At the PBEsol ΔSCF on r2SCAN geometries level, a Ti atom (bonded to 3 O at 1.91 to 2.05 Å and 3 N at 1.97 to 2.21 Å; bonded to the added N; 0.9 Å outside the electrode's outer plane) at interstitial N (0.7 Å outside the electrode's outer plane) in a stack of TiN(001)/m-ZrO2(010)/TiN(001) stack with 5.5 extra O atoms per nm² (remark: atoms' shifts narrowly missed their lab check; one small model of the interface; includes a wider rearrangement of the stack) shows an EB(Ti 2p, with defect) − EB(Ti 2p, same atom without defect) of -0.23 eV, a Ti 2p core-level shift in the initial-state approximation, with respect to the same atom in the absence of the defect of -0.58 eV and a final-state contribution to the Ti 2p core-level shift relative to the same atom without the defect of 0.35 eV.
According to r2SCAN with a full core hole, an O atom (neighbours Ga at 1.88 Å (which has 4 O), Zn at 1.93 Å (4 O), Zn at 1.96 Å (4 O)) in In-Ga-Zn oxide (amorphous, 1:3:6 metal atomic ratio) (pristine, quenched model 3, 1 eV broadening, energies calibrated against the measured ZnO peak) (remark: not checked against measurements; a learned potential made the glass) has an O K-edge peak absorption cross section (single peak) of 1.15 Mb.
At the r2SCAN+rVV10 level, a 4-atom ruthenium nucleus on the clean monoclinic ZrO2(-111) surface (unreacted adsorbed state) (remark: this method missed its lab check) shows an energy of the heaped or upright form less the flat-lying form of 0.13 eV.
According to CCSD(T)//ωB97X-D3(BJ), the gas-phase dissociative ionization e⁻ + MoHF5 → MoHF4⁺ (rearranged) + F + 2 e⁻ (remark: not checked against measurements; some of this molecule's thresholds have a large triples correction; lacks the spin-orbit correction) has a thermochemical onset at 0 K of 12.73 eV.